## reaction of SiBrI3 with HI to form SiI4 and HBr in the gas phase
PBE0-D3(BJ)//ωB97X-D3(BJ) results
remark: the same calculation in ωB97M-V missed its lab check on activation energies
activation enthalpy at 298 K (from separated reactants, singlet path): 149.0 kJ/mol

## the gas-phase silylation Ti(CH3)Cl3 + Si2Cl6 → Ti(SiCl3)(CH3)Cl2 + SiCl4
r2SCAN-D4//ωB97X-D3(BJ) results
remark: not checked against measurements
activation enthalpy at 298 K (from separated reactants, singlet path): 213.7 kJ/mol

## the gas-phase protolysis Co(CH2CHCH2)(CO)3 + HN(CH3)2 → Co(N(CH3)2)(CO)3 + CH3CHCH2
r2SCAN-D4//ωB97X-D3(BJ) results
remark: the same calculation in ωB97M-V missed its lab check on activation energies; the saddle lies below the separated products
activation enthalpy at 298 K (from separated reactants, singlet path): 76.2 kJ/mol

## the gas-phase reaction Mo(thd)3 + NH3 → Mo(NH2)(thd)2 + Hthd, thd: 2,2,6,6-tetramethyl-3,5-heptanedionato
ωB97M(2)//ωB97M-V results
remark: not checked against measurements; a lower saddle may have been missed; the barrier from the reactants' complex may be much higher
activation enthalpy at 298 K (one step, from separated reactants): 187.2 kJ/mol

## gas-phase Ta(N(CH3)2)5 + H2O2 → Ta(N(CH3)2)4(OOH) + HN(CH3)2
PW6B95-D3(BJ)//ωB97X-D3(BJ) results
remark: the same calculation in ωB97M-V missed its lab check on activation energies; part of the path wasn't followed, so the barrier may be higher
activation enthalpy at 298 K (from separated reactants, singlet path): -28.7 kJ/mol

## the gas-phase protolysis SnH2(CH3)2 + H2 → SnH3(CH3) + CH4
CCSD(T)//ωB97X-D3(BJ) results
remark: the same calculation in ωB97M-V missed its lab check on activation energies; its basis overbinds saddles with such heavy atoms, so the barrier is probably too low
activation enthalpy at 298 K (from separated reactants, singlet path): 285.7 kJ/mol

## reaction of AlH(CH3)I with HI to form AlHI2 and CH4 in the gas phase
PW6B95-D3(BJ)//ωB97X-D3(BJ) results
remark: the same calculation in ωB97M-V missed its lab check on activation energies
activation enthalpy at 298 K (from separated reactants, singlet path): 8.3 kJ/mol

## reaction of TaH3(CH3O)2 with H2 to form TaH4(CH3O) and CH3OH in the gas phase
CCSD(T)//ωB97X-D3(BJ) results
remark: the same calculation in ωB97M-V missed its lab check on activation energies; the saddle lies below the separated products; its basis overbinds saddles with such heavy atoms, so the barrier is probably too low
activation enthalpy at 298 K (from separated reactants, singlet path): 146.8 kJ/mol

## gas-phase reaction HfCp2Cl2 + Si(OSiH3)3 → HfCp2Cl + SiCl(OSiH3)3, second reactant: a molecular model of an E′ centre, which is a threefold Si with an unpaired electron; surface modeled: silica
ωB97M-V//ωB97X-D3(BJ) results
remark: not checked against measurements; strong spin-orbit coupling is left out
activation enthalpy at 298 K (from separated reactants, doublet path): 8.6 kJ/mol

## reaction of VOCl3 with N2H4 to form VO(NH2NH)Cl2 and HCl in the gas phase
PW6B95-D3(BJ)//ωB97X-D3(BJ) results
remark: the same calculation in ωB97M-V missed its lab check on activation energies
activation enthalpy at 298 K (from separated reactants, singlet path): -14.4 kJ/mol

## reaction of TiCl4 with PH3 to form Ti(PH2)Cl3 and HCl in the gas phase
ωB97M-V//ωB97X-D3(BJ) results
remark: this method missed its lab check on activation energies
activation enthalpy at 298 K (from separated reactants, singlet path): 155.3 kJ/mol

## reaction of AlH(CH3O)(CH3) with CH3OH to form AlH(CH3O)2 and CH4 in the gas phase
PW6B95-D3(BJ)//ωB97X-D3(BJ) results
remark: the same calculation in ωB97M-V missed its lab check on activation energies
activation enthalpy at 298 K (from separated reactants, singlet path): -12.2 kJ/mol